Computed values

Compound	Symmetry	Method	Theoretical E_g^dir [eV]	Theoretical E_g^SOC [eV]
sodium cuprate(III) (NaCuO2)	C2/m	HSE06	2.91	2.52